Simulation summary

| formula | space group | case | theory | remark | result |
|---|---|---|---|---|---|
| ClCu3S3Te | R3m | - | DFT (r2SCAN) | - | square root of the c-axis mean-square displacement (MSD) of Cu at 298 K 0.141 Å; u_rms of Cu perpendicular to c at 298 K 0.154 Å; square root of the c-axis mean-square displacement (MSD) of Te at 298 K 0.095 Å; u_rms of Te perpendicular to c at 298 K 0.123 Å; square root of the c-axis mean-square displacement (MSD) of S at 298 K 0.111 Å; u_rms of S perpendicular to c at 298 K 0.110 Å |
| Au2CLa6 | P21/c | - | DFT (r2SCAN) | - | gold electric field gradient (Vzz) 19.1 ×10²¹ V/m²; Au quadrupolar asymmetry parameter ηQ 0.32; abs(CQ) for Au 253 MHz; frequency of the uppermost Au NQR line 129 MHz |
| C2H6Ag2N12 | C2/c | - | HSE06 + spin-orbit coupling | The electrons are so heavy that they may hop rather than move in bands, which the calculation assumes | intrinsic electrical conductivity divided by the relaxation time at 900 K 0.00021 ×10¹⁸ per Ω m s |
| Ag2Cr2RhS6 | C2/m | - | r2SCAN + spin-orbit coupling | - | magnetocrystalline anisotropy K 0.31 MJ/m³; magnetocrystalline energy 0.21 meV per magnetic atom; anisotropy field Ba 2.9 T; magnetic hardness parameter 2.37; BH_max limit 14 kJ/m³ |
| I4/mcm Ba3TiS5(001) on Fm-3m PbSe(100) | - | - | r2SCAN+rVV10 with HSE06 band edges | this method missed its lab check | CBM of Ba3TiS5 relative to PbSe 1.06 eV |
| AsCuO5Ru | P-1 | - | DFT (r2SCAN) | - | calculated min. direct gap 0.35 eV |
| NbO4Ti | I-4m2 | - | r2SCAN+U | - | minimum niobium–oxygen bond distance d_min 1.98 Å; minimum titanium–oxygen bond distance d_min 2.01 Å |
| Mn3NZn antiperovskite | - | neutral missing Zn atom, Zn-rich | DFT (r2SCAN) | ends as Mn on Zn's site, 4.8 Å from a vacancy of Mn | formation energy E_f 1.24 eV |
| Ba2N3V | Cmce | missing N atom, Wyckoff site 8f, x = 0, y = 0.1, z = 0.37, optimal growth conditions for forming this defect | r2SCAN with HSE06 band edges | further charges may be stable | midgap formation energy -0.13 eV |
| CrMnPd14 | P4/mmm | - | r2SCAN + spin-orbit coupling | - | orbital magnetic moment of chromium with spins along c 0.028 μ_B; orbital magnetic moment of manganese with spins along c 0.015 μ_B; μ_orb of Cr (spins ∥ [110]) 0.030 μ_B; μ_orb of Mn (spins ∥ [110]) 0.016 μ_B |
| CuGaTe2 | P3m1 | - | HSE06 + spin-orbit coupling | - | intrinsic Seebeck coefficient along the a axis at 300 K -39 uV/K; intrinsic Seebeck coefficient along the a axis at 600 K -29 uV/K; intrinsic Seebeck coefficient along the a axis at 900 K -48 uV/K; intrinsic c-axis thermopower at 300 K 6 uV/K; intrinsic c-axis thermopower at 600 K -35 uV/K; intrinsic c-axis thermopower at 900 K -75 uV/K |
| ZnGa2Se3S | P1 | - | DFT (r2SCAN) | - | root-mean-square displacement of Zn along one axis at 298 K 0.110 Å; root-mean-square displacement of Ga along one axis at 298 K 0.099 Å; root-mean-square displacement of Se along one axis at 298 K 0.097 Å; root-mean-square displacement of S along one axis at 298 K 0.099 Å |
| BiPO4(10-10) (P3121)/BPO4(100) (I-4) heterointerface | - | - | r2SCAN+rVV10 with HSE06 band edges | - | VBM of BiPO4 relative to BPO4 1.86 eV; CBM of BiPO4 relative to BPO4 -2.87 eV |
| Ba4PPd | P2/m | - | r2SCAN+rVV10 | - | electronic density of states at the Fermi level N(EF) 0.45 per eV per atom |
| Br3InK | P-3 | negative charge carriers (e⁻) | HSE06 + spin-orbit coupling | - | thermoelectric power at 300 K and a carrier density of 1e+21 cm⁻³ -15 uV/K |
| Ir3Mg2PtSn4 | P-4m2 | - | DFT (r2SCAN) | - | platinum electric field gradient (Vzz) 22.8 ×10²¹ V/m²; Pt quadrupolar asymmetry parameter ηQ 0.00 |
| SmAuAl | Pnma | - | DFT (r2SCAN) | - | gold electric field gradient (Vzz) 9.25 ×10²¹ V/m²; Au quadrupolar asymmetry parameter ηQ 0.91; abs(CQ) for Au 122 MHz; frequency of the uppermost Au NQR line 69.2 MHz |
| GaRuV2 | Immm | - | r2SCAN + spin-orbit coupling | - | magnetocrystalline anisotropy K 0.42 MJ/m³; magnetocrystalline energy 0.071 meV per magnetic atom |
| Ir4Sr3Zn4 | I-43m | - | DFT (r2SCAN) | - | abs(CQ) for Ir 474 MHz; frequency of the uppermost Ir NQR line 237 MHz |
| GdWO4Cl | C2/m | - | DFT (r2SCAN) | - | RMS atomic displacement (Gd, a axis, 298 K) 0.083 Å; rms displacement of Gd along the b axis at 298 K 0.090 Å; square root of the c-axis mean-square displacement (MSD) of Gd at 298 K 0.084 Å; RMS atomic displacement (W, a axis, 298 K) 0.079 Å; rms displacement of W along the b axis at 298 K 0.098 Å; square root of the c-axis mean-square displacement (MSD) of W at 298 K 0.077 Å |
| Co2Pd2Pt | Immm | - | r2SCAN + spin-orbit coupling | - | orbital moment μL of Pd for b-axis magnetisation 0.026 μ_B; orbital moment μL of Pt for b-axis magnetisation 0.092 μ_B; orbital magnetic moment of palladium with spins along c 0.026 μ_B; orbital magnetic moment of platinum with spins along c 0.081 μ_B |
| Ba3In2O6(001) (I4/mmm) with a TaN(11-20) (P-62m) overlayer | - | - | r2SCAN+rVV10 | - | interfacial dipole 2.44 eV |
| MoPd2Au | R-3m | - | DFT (r2SCAN) | - | molybdenum electric field gradient (Vzz) 1.42 ×10²¹ V/m²; abs(CQ) for Mo 0.754 MHz; frequency of the uppermost Mo NQR line 0.226 MHz |
| Ca5Si2Bi | I4/mcm | - | DFT (r2SCAN) | - | energy above hull (E_hull) 0.0 meV atom⁻¹; atomisation energy per atom 3.51 eV per atom; E_form (SOC) -0.749 eV per atom |